First-principles data

formula & case & method & theoretical gap of the thin slab with its surface states (before the step) [eV] & highest occupied level of the slab (before the step, relative to vacuum) [eV] & lowest unoccupied level of the slab (before the step, relative to vacuum) [eV] & theoretical gap of the thin slab with its surface states (after the step, with any gaseous product gone) [eV] & highest occupied level of the slab (after the step, with any gaseous product gone, relative to vacuum) [eV] & lowest unoccupied level of the slab (after the step, with any gaseous product gone, relative to vacuum) [eV] \\
\hline
(101) surface of α-cristobalite SiO2 with 4.9 Q³ silanols per nm² & reaction O-H* + TiI4 → O-TiI3* + HI (first ligand exchange), lateral cell size 1.63 nm² & HSE06-D3(BJ)//r2SCAN+rVV10 & 7.75 & -9.20 & -1.44 & 3.46 & -7.43 & -3.97 \\